vdW-DF2 gives Al(OEt)3 adsorbed on bare Cu(111) (coverage 0.67 per nm², intact) (remark: the same calculation in r2SCAN+rVV10 missed its lab check; counts from the monomer, though the vapour can be largely dimers) an adsorbate binding energy E_b (more negative = stronger binding) of -1.01 eV.

r²SCAN gives an N dangling bond (backed by three Ga) near the interface of Si3N4 on the polar faces of GaN (1.0 Å into the GaN from interface 2, the N face, (000-1), of GaN against Si3N4, total charge 0, reaction: among the atoms of N• + H2, a step that breaks N-Si and forms N-H and Si-N) (remark: one path at one site in one model; a more direct path may be much lower; not checked against measurements) an E_TS − E_IS of 1.07 eV.

scalar-relativistic CCSD(T) gives an isolated pair of neutral Sr and Pd atoms (lowest electronic state found, head-on collision, by centre-of-mass energy) (remark: not checked against measurements) a closest-approach distance at 3000 eV of 0.4748 Å.

ωB97M(2)//PBE0-D3(BJ) gives the gas-phase reaction ZnMe(NMe2) → ZnMe + NMe2 (remark: not checked against measurements) a bond dissociation enthalpy, ΔH_298 of 300.2 kJ mol⁻¹.

rev-vdW-DF2//r2SCAN+rVV10 gives the reaction RuO4 → RuO4* (between the inhibitors) at a full inhibitor layer of benzotriazole (bound by benzotriazole → C6H4N3* + ½ H2; 5.0 per nm²) on bare TiN(100) slab (1.78 nm² cell) (remark: not checked against measurements; the adsorbed precursor is ionized, so this holds only at about one per cell; the top may be a constrained point on the way into the layer) a barrier height measured from the adsorbed state of 3.13 eV.

harmonic transition-state theory on rev-vdW-DF2 predicts that the reaction CHCHCHCHCHCHCCH* → CHCHCHCHCCH* + C2H2* on Al-terminated θ-CuAl2(001) (remark: this method missed its lab check on barriers; the surface itself rearranges) has a decadic logarithm of the forward rate coefficient in s⁻¹ at 200 °C of -3.1, a decadic logarithm of the forward rate coefficient in s⁻¹ at 300 °C of -0.1, a decadic logarithm of the forward rate coefficient in s⁻¹ at 400 °C of 2.0 and a base-10 logarithm of the per-site reverse rate constant in s⁻¹ at 300 °C and unit coverages of -0.1.

transition-state theory on r2SCAN+rVV10 gives the reaction O-H* + Hf(NEtMe)4 → O-Hf(NEtMe)3* + HNEtMe (Hf(NEtMe)4 = tetrakis(ethylmethylamido)hafnium) on amorphous MoO3, OH coverage 4.1 nm⁻² (native MoOx model) (1.46 nm² cell, gas at 10 Pa) (remark: this method missed its lab check on sticking probabilities; an electron probably moves on adsorption; an upper limit; no saddle was found; one patch of a glass that a learned potential made) a log10(net TOF / s⁻¹) at 150 °C, without competing reactions of 4.1, a log10(net TOF / s⁻¹) at 250 °C, without competing reactions of 4.1, a log10(net TOF / s⁻¹) at 350 °C, without competing reactions of 4.0 and a log10(net TOF / s⁻¹) at 450 °C, without competing reactions of 4.0.

r²SCAN predicts that Be-doped m-HfO2 (P21/c), 3.12 cat% Be, with 1.56% compensating O vacancies (clamped to the polar phase's (111) plane at 0% biaxial strain, in its own lowest orientation, one quasi-random Hf31BeO63 cell) (remark: not checked against measurements; the monoclinic phase is strongly distorted) has a mean static dielectric constant at fixed strain of 24.3, a clamped static ε_⊥, with the long axis at approx. 55° and the twofold axis at approx. 55° to the film normal and the normal within its acute angle of 20.3, an average high-frequency dielectric constant ε_∞ of 4.45, a lowest eigenvalue of the clamped static dielectric tensor of 15.3, an intermediate principal static κ at fixed strain of 22.7 and a maximum principal value of the clamped static dielectric tensor (constant strain) of 34.8.

PBEsol gives polar orthorhombic (Pca21) ZrO2 with Nd on 6.25% of the cation sites and compensating vacancies on 1.56% of the O sites ((111) film at 0% biaxial strain, one quasi-random Zr30Nd2O63 cell, single domain, axis 1 the long one and 3 along the polarization as counted from fluorite) (remark: not checked against measurements) a piezoelectric coefficient e33 of -1.53 C/m2, a piezoelectric coefficient e31 of -1.34 C/m2, a piezoelectric coefficient e32 of -1.74 C/m2, a piezoelectric coefficient e15 of -0.23 C/m2 and a piezoelectric coefficient e24 of 0.76 C/m2.

DD-r2SCAN gives the Ir(Ga) defect in monoclinic ZnGaInO4 (space group P2/m) (with its cations ordered, net spin 1 μB at charge +3 and 0 μB at charge +2) (remark: such values missed their lab check) a vertical photoluminescence energy for electron capture at charge +3 of 2.65 eV and a vertical optical transition energy for hole ionization at q = +3 of 1.43 eV.

PBEsol on r2SCAN geometries predicts that the Cu(Hf) defect in hexagonal Hf (space group P63/mmc) (remark: not checked against measurements) has a heat of solution of Cu from bulk copper of 0.54 eV.

r2SCAN+rVV10 predicts that t-ZrO2:Mg (P42/nmc) with 3.12% Mg on the cation sublattice and 1.56% charge-compensating V_O on the O sublattice (clamped to the polar phase's (111) plane at +1% biaxial strain, in its own lowest orientation, one quasi-random Zr31MgO63 cell) has a mean Z* of Mg of 2.28 e, a mean Z* of Zr of 5.39 e and a mean Z* of O of -2.69 e.

LC-ωPBE-D3(BJ)/SMD//B3LYP-D4 gives the aqueous cleavage of the Si-O bond of Si(OSiH3)3-OH (a cluster model of SiO2) by HF2⁻ with NH4⁺ (3 further explicit waters, etchant at 1 mol/L, its parts already together, associative path) (remark: this method missed its lab check) a ΔG(separated reactants → product complex) at 25 °C of 11.5 kJ mol⁻¹.

HSE06 gives Se-substitutional C in freestanding ML 1T-SnSe2 (remark: the same atoms are lower as another defect; such sites, shapes and spins missed their lab check) a total spin moment, charge state +2 of 0.0 Bohr magnetons, a nearest-neighbour C–Se distance in charge state +2 of 1.97 Å, a q_Bader(C), charge state +2 of -0.97 e, a total spin moment, charge state +1 of 1 Bohr magnetons, a nearest-neighbour C–Se distance in charge state +1 of 1.85 Å and a q_Bader(C), charge state +1 of -0.97 e.

r²SCAN gives polar o-Hf0.5Zr0.5O2 with 6.25% of the cations replaced by Ti ((001) film at 0% biaxial strain, one quasi-random Hf15Zr15Ti2O64 cell, uniform polarization reversal with oxygen crossing the cation planes, through Pbcm) (remark: the same calculation in r2SCAN+rVV10 missed its lab check; real films switch at far lower fields) an intrinsic coercive field for forward switching, from the steepest slope of the energy path of 15.5 MV/cm and an intrinsic E_c from the steepest slope of the path (backward) of 15.6 MV/cm.

ωB97M-V without VV10//ωB97X-D3(BJ) gives gaseous AlCl2(NCO) (name: dichloro(isocyanato)aluminium) an electric dipole moment of 0.84 D.

transition-state theory with Eckart tunneling on ωB97M-V//ωB97X-D3(BJ) gives the oxidative addition reaction Co(CO)3 + N2H4 → Co(NH2)2(CO)3 in the gas phase (remark: this method missed its lab check on rates; may be far slower at low pressure) a log10 of the bimolecular rate constant in cm³/(molecule·s) at 100 °C (high-pressure limit) of -26.9, a log10 of the bimolecular rate constant in cm³/(molecule·s) at 200 °C (high-pressure limit) of -24.9, a log10 of the bimolecular rate constant in cm³/(molecule·s) at 300 °C (high-pressure limit) of -23.2 and a log10 of the bimolecular rate constant in cm³/(molecule·s) at 400 °C (high-pressure limit) of -21.9.

r²SCAN gives H_i in a-Ga2O3 (charge -1, with H bonded to Ga at 1.54 Å, Ga at 1.86 Å, and 2.27 Å from the nearest O) (remark: a learned potential made the glass; this method's wavenumbers just missed their lab check) a largest harmonic wavenumber of the hydrogen vibrations of 2105 cm-1 and a H Bader charge of -0.44 e.

ωB97X-D3(BJ) gives the gas-phase reaction MoOCl4 + cyclo[OSiH2OSiH2] → MoO(OSiH2OSiH2Cl)Cl3 (second reactant: a molecular model of a siloxane ring of two Si; surface modeled: silica) (remark: the new group bends back onto the metal, which a surface may not allow) a r(Mo···Cl) in the product (cleaved bond) of 3.16 Å, a Mo–Cl Mayer bond order in the product (broken bond) of 0.20, a length of the newly formed Mo–O bond in the product of 1.84 Å, a Mayer bond order (MBO) of the newly formed Mo–O bond in the product of 0.98, a length of the newly formed Si–Cl bond in the product of 2.07 Å and a Mayer bond order (MBO) of the newly formed Si–Cl bond in the product of 1.06.

HSE06 + Boltzmann transport with a constant relaxation time gives orthorhombic Ru2Lu3Ge3 (space group Cmcm) (r2SCAN structure, axes a < b < c) (remark: the same calculation in r2SCAN missed its lab check on Hall coefficients for a constant mean free path; so anisotropic that a polycrystal's value can lie far from the mean) an ordinary low-field Hall coefficient R_H for B ∥ a at 295 K (negative for electrons) of 7.90 ×10⁻¹⁰ m³/C, a normal Hall coefficient at 295 K (low field along b, negative for n-type conduction) of 10.1 ×10⁻¹⁰ m³/C, a R_H (ordinary, B → 0, B ∥ c, T = 295 K, negative if electron-like) of 8.97 ×10⁻¹⁰ m³/C and a direction-averaged ordinary low-field Hall coefficient R_H at 295 K (negative for electrons) of 9.00 ×10⁻¹⁰ m³/C.

r2SCAN+rVV10 predicts that the reaction Al-O + NH3 → Al-NH2 + H-O of one molecule with one Al-O bond in Al2O3 (amorphous) (at one 1.77 Å bond picked as typical, with the attacked Al bonded to 4 O, and the leaving O to 3 Al at angles of 115° and 118° to the bond) (remark: not checked against measurements; a learned potential made the glass; other bonds change too; the search is unsure in glasses with a metal) has a pre-reactive complex energy relative to the separated reactants (free molecule and empty glass) of 1.03 eV.

optB88-vdW//rev-vdW-DF2 gives decomposition of adsorbed Mo(CO)2(NO) to adsorbed Mo(CO)2 and adsorbed NO on the Mo(111) surface (remark: the same calculation in rev-vdW-DF2 missed its lab check) an activation energy from the adsorbed reactant of 0.33 eV.

RPBE//r2SCAN+rVV10 predicts that Cl/Ag(111) with 4.6 Cl atoms nm⁻² adsorbed on the originally clean surface (0.86 nm² cell) (remark: r2SCAN+rVV10 missed its lab check on level shifts) has a φ of 5.58 eV and a Δφ vs. the unmodified surface of 1.32 eV.

HSE06 gives Va(O)-H(i) in hexagonal La2O3 (charge -2, spin 3/2, on the O site with 4 La at a mean 2.39 Å, about C3v symmetry, nucleus: O with 4 La at 2.31 to 2.46 Å, 2.41 Å from the atom with the most spin, mean of 3 alike) (remark: the ground state is unsure; the sign means little, as η is near 1) a ¹⁷O quadrupolar coupling constant C_Q of 1.16 MHz and an asymmetry parameter η of 0.91.

r²SCAN gives oxygen vacancy in TiN(001)/m-HfO2(010)/TiN(001) stack with 3.7 extra O atoms per nm² (7.0 Å from the electrode's outer plane at interface 2, in the monoclinic HfO2, at a site bonded to 4 Hf, 9.4×10¹³ per cm²) (remark: one site in one model; the defect moves or rebonds away from this site; includes another atom's leaving its site; only metastable here; the charge is unsure) a defect charge state in electronic equilibrium with the electrode of 2 e.

CCSD(T)//PBE0-D3(BJ) gives the gas-phase reaction Rh(EtCp)(CO)2 → Rh(CO)2 + EtCp (remark: not checked against measurements) a bond dissociation enthalpy, ΔH_298 of 393.7 kJ mol⁻¹.

PBEsol ΔSCF on r2SCAN+rVV10 geometries predicts that a surface Al atom (bonded to 6 Ru and 4 Al, and to Al of the adsorbate; 0.1 Å below the adsorbate-free surface's top heavy atom) beside intact adsorbed Al(NMe2)3 on clean (110) surface of RuAl (coverage 1.00 per nm²) (remark: its lab check passed, but had no case like this; its calibration, in a metal, may not carry over) has an Al 2p3/2 BE (vs. E_F, one-point calibration to experiment) of 71.86 eV.

r²SCAN gives an In atom (bonded to 4 O; 3.27 Å from the defect) at interstitial H (charge +1; as a hydroxyl; nearest metals Zn at 2.4 Å, Zn at 2.6 Å, In at 2.7 Å, In at 2.9 Å and Zn at 3.0 Å) in amorphous phase of In-Ga-Zn-O with 5:1:6 cation stoichiometry (remark: not checked against measurements; a learned potential made the glass; without the cell's charged background, about 0.2 eV higher per unit of positive charge; with the core hole its sign may differ) a ΔE_B(In 1s, initial state) with respect to the pristine-film In average of 0.17 eV and an initial-state In 1s core-level binding energy shift relative to the same atom in the defect-free structure of 0.08 eV.

transition-state theory on ωB97M-V//r2SCAN+rVV10 gives the reaction N-H* + Hf(NMe2)4 → N-Hf(NMe2)3* + HNMe2 (Hf(NMe2)4 = tetrakis(dimethylamido)hafnium) at a full inhibitor layer of butanoic acid (bound by nPrCOOH + NH2* → C4H7O2* + NH3; 4.3 per nm²), less one molecule per cell, on amorphous Si3N4 surface with 4.3 NH2 nm⁻² and 4.3 NH nm⁻² (1.16 nm² cell, gas at 10 Pa) (remark: not checked against measurements; an unconfirmed saddle; its edge-sharing tetrahedra may be unusually reactive; one patch of a glass that a learned potential made; the slab has a lower form; with estimated vibrations) an Arrhenius activation energy of the surface reaction starting from the adsorbed state at 250 °C of 1.71 eV, a log10 of the rate constant from the adsorbed state in s⁻¹ at 250 °C of -7.9, a log10 of the backward rate constant (s⁻¹) at 250 °C of 12.0 and a log10 of the reactive uptake coefficient at 250 °C of -20.1.

PBEsol ΔSCF on r2SCAN+rVV10 geometries gives a C atom (in C12H14Hf; bonded to H, 2 C and Hf; one of 8 alike) of the adsorbed product of the step O-H* + O-Hf(MeCp)2(OMe)* → (O)2Hf(MeCp)2* + MeOH (earlier: Hf(MeCp)2Me(OMe) binds at O-H and loses Me as CH4) on hydroxylated monoclinic HfO2(-111), with 2.3 terminal OH and 2.3 bridging OH per nm² (coverage 0.76 per nm²) (remark: its lab check passed, but had no case like this; the product may have lower forms) a binding energy E_b of the carbon 1s level with respect to the vacuum level of the surface without adsorbates (calibrated to one measured line) of 289.68 eV.

r2SCAN+rVV10 predicts that (cyclopentadienyl)tris(dimethylamido)hafnium adsorbed on a full inhibitor layer of butanoic acid (bound by nPrCOOH → C4H7O2* + ½ H2; 6.3 per nm²), less one molecule per cell, on bare Ru(0001) (1.57 nm² cell) has an interatomic distance of the closest molecule–inhibitor hydrogen–hydrogen pair of 2.20 Å, a height of the precursor Hf atom above the topmost heavy atom of the undisturbed layer of 3.2 Å and a Q_Bader(adsorbate) of 0.01 e.

rev-vdW-DF2 predicts that W(CH3C(CH2)(CH3)N)((CH3)3CN) adsorbed on W(110) (remark: a ligand is bound by another atom than usual) has a shortest tungsten-tungsten bond from adsorbate to surface of 2.47 Å, a shortest interfacial C–W bond, adsorbate C to surface W of 2.29 Å, a shortest interfacial H–W bond, adsorbate H to surface W of 2.06 Å, a shortest interfacial N–W bond, adsorbate N to surface W of 2.07 Å, a r(C–H) within the adsorbate of 1.15 Å and a longest C-C bond length in the adsorbate of 1.55 Å.